HSEsol run on Ni-Pt-Pd-Al compound Ni5Pt3Pd6Al2 [C2] (remark: doubtful: it includes the strain energy of another functional's geometry) finished: energy of mixing from Pt4Pd3Al and Ni4Pd3Al in the I4/mmm structure = -85.00 meV/atom